First-principles data

With PBEsol + a Boltzmann size-effect model, we obtain for Mo2CoB2 (Immm) (averaged over orientations, single crystal with fully diffuse surfaces) (remark: not checked against measurements; its bulk resistivity comes from a calculation that missed its lab check) a line resistivity at 295 K (5 nm CD, aspect ratio 1) of 41.1 uOhm cm, a line resistivity at 295 K (10 nm CD, aspect ratio 1) of 30.0 uOhm cm, a line resistivity at 295 K (20 nm CD, aspect ratio 1) of 24.5 uOhm cm and a line resistivity at 295 K (50 nm CD, aspect ratio 1) of 21.4 uOhm cm.

With r2SCAN+rVV10, we obtain for β-Si<sub>3</sub>N<sub>4</sub>(0001) terminated with 6.0 NH<sub>2</sub> and 6.0 NH per nm², at an adsorbed HCl coverage of 1.3 per nm² (1.50 nm² supercell) (remark: from a provisional projection) an average ICOHP of the H-N bonds for added H coordinated to 1 N of -8.48 eV and a mean BO(H–N) by ICOBI, added H bonded to 1 N of 0.79.

Calculations on substitutional Y solute on the Ta site at a coherent (112) twin boundary in Ta (Im-3m, cubic) (laterally displaced from the ideal structure) with PBEsol on r2SCAN geometries (remark: not checked against measurements; the reference site may not be converged) yield a segregation energy at the site closest to the fault plane (negative = bound) of -0.218 eV.

With ωB97M-V//ωB97X-D3(BJ), we obtain for gaseous Si(OH)3 (name: trihydroxosilicon) a Si 3s contribution to the orbital from which the electron is removed in vertical ionisation of 31 %, an O 2p contribution to the orbital from which the electron is removed in vertical ionisation of 30 %, a Si 3p contribution to the orbital from which the electron is removed in vertical ionisation of 29 %, a hole-orbital weight outside the occupied free-atom shells (vertical ionization) of 7 % and a root-mean-square orbital radius r<sub>rms</sub> of the electron removed by vertical ionization of 1.6 Å.

Calculations on Ca on Ga's site in wurtzite GaN (P63mc) (charge -1, no free-carrier scattering, 1e20 defects/cm³) with HSE06 (partly with r2SCAN force constants) + T-matrix and Boltzmann transport (remark: the same calculation in r2SCAN missed its lab check on dopants that give free carriers; the defect's scattering is probably a little low) yield an average rate of phonon scattering by defects at 1 THz of 0.15 ns⁻¹, an average rate of phonon scattering by defects at 1.5 THz of 0.80 ns⁻¹, an average rate of phonon scattering by defects at 2 THz of 2.7 ns⁻¹, an average rate of phonon scattering by defects at 3 THz of 20 ns⁻¹, an average rate of phonon scattering by defects at 4 THz of 75 ns⁻¹ and an average rate of phonon scattering by defects at 6 THz of 20 ns⁻¹.

With r2SCAN+rVV10, we obtain for a surface Hf atom (bonded to 6 O, and to F of the adsorbate; 0.8 Å below the adsorbate-free surface's top heavy atom) beside intact adsorbed MoF6 on bare monoclinic HfO2(-111) (coverage 0.76 per nm²) (remark: at best metastable, as a reacted form is lower) a min. Hf-O bond distance of 1.98 Å, a Hf-O bond length (max) of 2.55 Å and a hafnium–fluorine bond distance to the adsorbate of 2.18 Å.

With DLPNO-CCSD(T)/CBS//B3LYP-D4 plus ωB97M-V/SMD solvation, we obtain for the aqueous cleavage of the Si-O bond of Si(CH2Cl)(OH)2-OSiH3 (a cluster model of a low-k film or a silane's monolayer) by OH⁻ (with 3 extra explicit water molecules and 1 M etchant, via an associative route) (remark: this method missed its lab check; the change with temperature is unreliable) a log10 of the pseudo-first-order Eyring rate constant per bond in s⁻¹ at 80 °C and 1 mol/L etchant of 4.5.

Calculations on a Ga atom (bonded to 5 O; 2.60 Å from the defect) at interstitial H (charge -1; as a hydroxyl; nearest metals Ga at 2.4 Å, Ga at 2.6 Å, Zn at 2.9 Å, In at 2.9 Å and Zn at 3.0 Å) in amorphous InGaZnO<sub>4</sub> with HSE06 on r2SCAN geometries (remark: such values missed their lab check; a learned potential made the glass; it may ionize in a larger cell; metals trap two of the electrons, and in HSE06 such forms are almost never as stable as charge +1; includes a lasting rearrangement of the glass) yield a ⁷¹Ga quadrupolar coupling constant C_Q of -20.3 MHz.

Calculations on the reaction 5 Al(C2H5)3(g) + TiI4(g) → TiAl(s) + 4 Al(C2H5)2I(g) + 7/2 C2H4(g) + 7/2 C2H6(g) with RPBE//rev-vdW-DF2 (remark: this method missed its lab check, putting depositions too far uphill) yield a reaction energy (electronic) of -0.94 eV, a thermodynamic driving force as ΔG of reaction at 200 °C, each gas at 1 bar of -4.16 eV, a thermodynamic driving force as ΔG of reaction at 300 °C, each gas at 1 bar of -4.80 eV and a thermodynamic driving force as ΔG of reaction at 400 °C, each gas at 1 bar of -5.41 eV.

Calculations on the reaction MoCl5 → MoCl4* + Cl* at a full inhibitor layer of trichloro(propyl)silane (bound by Si(nPr)Cl3 + H* → SiC3H7Cl2* + HCl; 2.7 per nm²) on amorphous Al2O3 with 7.2 OH per nm² (1.11 nm² cell) with rev-vdW-DF2//r2SCAN+rVV10 (remark: not checked against measurements; in the adsorbed product the ligand only bridges to the surface; one patch of a glass that a learned potential made; the slab has a lower form) yield an adsorbed-product state energy with respect to the isolated reactants of 0.46 eV.

With PBE0-D3(BJ)//ωB97X-D3(BJ), we obtain for gaseous MoCp2H2 (name: bis(cyclopentadienyl)dihydridomolybdenum) (remark: not checked against measurements; the ion is at best metastable) an EA_ad of -0.57 eV and a first VDE of the corresponding monoanion of 0.68 eV.

With PBEsol on r2SCAN geometries, we obtain for Rh on Ir's site at the top of the slip by 1/6[11-2] on (111) in Ir (Fm-3m) (remark: not checked against measurements) a segregation energy at the site closest to the fault plane (negative = bound) of -0.051 eV.

With HSE06 on r2SCAN geometries, we obtain for an O atom (neighbours Ga at 1.85 Å (which has 4 O), Zn at 1.96 Å (3 O), Zn at 2.09 Å (5 O), Zn at 2.13 Å (4 O); 3.35 Å from the defect) at an O vacancy (charge +1; the missing O was bonded to 4 Zn; nearest metals Zn at 1.8 Å, Zn at 1.9 Å, Zn at 2.0 Å, Zn at 2.4 Å and Zn at 3.1 Å) in Ga-Zn-O in the amorphous phase (Ga:Zn at. ratio 1:5) (remark: not checked against measurements; a learned potential made the glass; this form is never the stable one in HSE06) a ¹⁷O Fermi contact term of -44.3 MHz, a ¹⁷O hyperfine coupling A<sub>xx</sub> (smallest-magnitude principal value) of -35.0 MHz, an intermediate-magnitude principal value of the ¹⁷O hyperfine tensor of -35.5 MHz and a ¹⁷O hyperfine coupling A<sub>zz</sub> (largest-magnitude principal value) of -62.4 MHz.

Calculations on Nb on Si's site in alpha-quartz SiO2 (P3221) (charge 0, spin 1/2, about C2 symmetry, nucleus: Nb with 4 O at 1.89 to 1.90 Å, part of the defect and with the most spin) with r2SCAN on HSE06 geometries (remark: transition-metal guests' couplings missed their lab check; much of the isotropic part may be the PAW potential's error; the PAW potential put a test molecule's isotropic part far off; the orbital term is left out, and may be large; in a test radical the isotropic part was over 25% off the all-electron value) yield an isotropic HFCC of niobium-93 of 274 MHz.

Calculations on initially bare AlN(10-10), after adsorbing 1.1 HBr per nm² (0.93 nm² cell) with r2SCAN+rVV10 (remark: from a provisional projection) yield an ICOHP_avg,before of retained Al–N back bonds for surface Al that ends up bonded to 1 added Br of -6.41 eV and a mean ICOHP of remaining aluminum–nitrogen back bonds after the modification at surface Al attached to 1 added Br of -5.30 eV.

Calculations on the reaction SiBrI3* → SiBrI2* + I* on Si-terminated TaSi2(10-12) with harmonic transition-state theory on RPBE//rev-vdW-DF2 (remark: the surface itself rearranges) yield a log10 of the reverse rate coefficient in s⁻¹ per surface site at 300 °C, for unit coverages of the reacting species of 1.0.

With ωB97M-V//r2SCAN+rVV10, we obtain for methylsilane adsorbed on Cl-terminated Si<sub>0.5</sub>Ge<sub>0.5</sub>(100)-(2×1) (one Cl per dimer atom) (surface cell area 1.22 nm²) (remark: not checked against measurements; one random arrangement of the alloy) an adsorption energy of the intact molecule, negative when bound of -0.22 eV.

With rev-vdW-DF2, we obtain for gaseous Ti(C15H27Si)2 (C15H27Si has SMILES Cc1c(C)c([Si](C)(C)C(C)(C)C)[c-](C)c1C) (from the crystal with space group P21/c, 2 formula units per primitive cell, an ordered model of a disordered crystal) a molecular dipole moment of 0.68 D and a mean Ti–C bond distance of 2.330 Å.

With harmonic transition-state theory on r2SCAN+rVV10//rev-vdW-DF2, we obtain for the reaction Ni(dmap)* → Ni(CH3N(CH3)CH2C(CH3)O)* + H* on Ni/Si-terminated NiSi(111) (dmap: 1-dimethylamino-2-propoxide) (remark: the same calculation in rev-vdW-DF2 missed its lab check on barriers; the barrier may be too low, as DFT didn't follow the whole path) a base-10 logarithm of the forward reaction rate constant in s⁻¹ at 200 °C of -5.8, a base-10 logarithm of the forward reaction rate constant in s⁻¹ at 300 °C of -2.4, a base-10 logarithm of the forward reaction rate constant in s⁻¹ at 400 °C of -0.1 and a log10 of the reverse rate coefficient in s⁻¹ per surface site at 300 °C, for unit coverages of the reacting species of -0.2.

Calculations on the reaction TiBr2* + H* → TiBr* + HBr* on Si-terminated TiSi(210) (axes b < c < a) with RPBE//rev-vdW-DF2 (remark: the saddle is mainly another motion than the bond's breaking) yield an activation energy E<sub>a</sub> (reference: reactants adsorbed separately) of 2.38 eV.

Calculations on a neutral Ni atom interacting with a neutral Pd atom in vacuum (putative electronic ground state) with scalar-relativistic r2SCAN yield an energy of the next electron configuration found above the lowest at 0.9 Å separation of 0.30 eV, an energy of the next electron configuration found above the lowest at 1 Å separation of 0.35 eV, an energy of the next electron configuration found above the lowest at 1.1 Å separation of 0.35 eV, an energy of the next electron configuration found above the lowest at 1.2 Å separation of 0.33 eV, an energy of the next electron configuration found above the lowest at 1.3 Å separation of 0.28 eV and an energy of the next electron configuration found above the lowest at 1.4 Å separation of 0.10 eV.

With harmonic transition-state theory on RPBE//rev-vdW-DF2, we obtain for the decomposition of an adsorbed EtCp ligand to adsorbed cyclo[C(CHCH<sub>3</sub>)CHCHCHCH] and adsorbed H on Rh(211) a base-10 logarithm of the forward reaction rate constant in s⁻¹ at 200 °C of 8.5, a base-10 logarithm of the forward reaction rate constant in s⁻¹ at 300 °C of 9.3, a base-10 logarithm of the forward reaction rate constant in s⁻¹ at 400 °C of 9.8 and a log10 of the reverse rate coefficient in s⁻¹ per surface site at 300 °C, for unit coverages of the reacting species of 8.1.

With r²SCAN, we obtain for sphalerite-structure GaN:(Li,Nb) with 12.5 at.% Li and 12.5 at.% Nb relative to all cations (no applied stress, one SQS realization with cell contents Ga<sub>36</sub>Li<sub>6</sub>Nb<sub>6</sub>N<sub>48</sub>) (remark: not checked against measurements) a lattice constant a of 4.550 Å.

Calculations on F* on clean rutile TiO<sub>2</sub>(110) (coverage of 0.87 × 10¹⁴ cm⁻²) with HSE06-D3//r2SCAN+rVV10 (remark: not checked against measurements; the program warned about an electronic state; a self-trapped state could be lower; the gap nearly closes, so it's sensitive to the cell and method; depends on the slab's thickness) yield an adsorption energy (negative if bound) of -1.59 eV and an adsorption energy relative to ½ F<sub>2</sub> of -0.82 eV.

Calculations on the reaction WF<sub>3</sub>Cl<sub>2</sub>(g) + e⁻ → WF<sub>2</sub>Cl<sub>2</sub>⁻(g) + F(g) with CCSD(T)//ωB97X-D3(BJ) (remark: not checked against measurements) yield a minimum energy thermochemically required for the reaction at 0 K of 2.13 eV.

Calculations on tetragonal (P42/nmc) Hf0.5Zr0.5O2 with La on 6.25% of the cation sites and compensating vacancies on 1.56% of the O sites (clamped to the polar phase's (001) plane at -2% biaxial strain, in its own lowest orientation, one quasi-random Hf15Zr15La2O63 cell) with r²SCAN (remark: not checked against measurements) yield an orientationally averaged ε<sub>∞</sub> of 4.89.

Calculations on a free-standing (111) slab of polar orthorhombic (Pca21) ZrO<sub>2</sub> with 5 cation layers (c as the polar axis, biaxial strain of +1.5%, OH⁻/H⁺ adsorbed on the positive/negative polar surfaces, 1 each per 47 Å²) with r2SCAN+rVV10 (remark: not checked against measurements; sensitive to the arrangement of H) yield a vacuum level (VL) offset of the +P face with respect to the −P face of 0.52 eV and an ionization energy shift with respect to the bare film (referenced to the bulk band edge, average of both faces) of -0.61 eV.

With r2SCAN+SOC + Boltzmann transport with a constant mean free path, we obtain for YPtIn (P-62m) (r2SCAN structure) (remark: not checked against measurements) a Δρ<sub>⊥</sub>/ρ<sub>0</sub> (orbital, averaged over three axes, Bλ = 100 T·nm) of 2.3 %, a Δρ<sub>⊥</sub>/ρ<sub>0</sub> (orbital, averaged over three axes, Bλ = 1000 T·nm) of 48 %, a longitudinal orbital MR ratio [ρ(B) − ρ(0)]/ρ(0) at Bℓ = 100 T nm, three-axis mean of 1.1 % and a longitudinal orbital MR ratio [ρ(B) − ρ(0)]/ρ(0) at Bℓ = 1000 T nm, three-axis mean of 17 %.

Calculations on an F atom (bonded to S; one of 2 alike) of intact adsorbed SF4 on uncovered (0001) face of ruthenium (coverage 0.99 × 10¹⁴ cm⁻²) with r2SCAN on r2SCAN+rVV10 geometries (remark: at best metastable, as a reacted form is lower) yield an atoms-in-molecules (AIM) charge on F in the ground state of -0.64 e, a Bader atomic charge q(F) in the core-hole final state, hole charge counted of 0.01 e and a Bader electron gain ΔN of the adsorbate in response to core ionization (overestimates the transferred charge) of 0.72.

Calculations on one CO2 molecule in a-Si:H supercell of composition H<sub>12</sub>Si<sub>108</sub> (hydrogen atomic fraction 10%) (one simulation cell's bottleneck, ring of 16 Si atoms, centered 1.52 Å from the closest atom of the pristine glass, closest contact C···H = 1.97 Å) with PBE0-D3(BJ) on r2SCAN+rVV10 geometries (remark: not checked against measurements; a learned potential made the glass; for the intact gas, which may also react with the glass) yield a permeation barrier (highest point on the lowest-barrier path through the glass, relative to the free gas) of 1.35 eV and an E<sub>TS</sub> − E<sub>min</sub> for diffusion (TS: highest point of the easiest path through the glass, min: lowest-energy site) of 1.29 eV.

With r2SCAN+rVV10, we obtain for individual Ga atom on substrate-free graphene with an isolated C monovacancy (at the site where it adsorbs) (remark: this method missed its lab check) a d<sub>⊥</sub> from the sheet mid-plane of 1.06 Å.

With r²SCAN, we obtain for the interstitial-type Frank partial dislocation in AlSb (F-43m, cubic) (partial with b = 1/3⟨111⟩ bounding a (111) stacking fault, ξ ∥ ⟨110⟩, lowest-energy core of those found, dipole supercell with cores 23 Å apart) (remark: not checked against measurements) a prelogarithmic energy factor of 0.286 eV/Å and an excess volume per unit length, mean of the Al and Sb cores of 0.8 Å³/Å.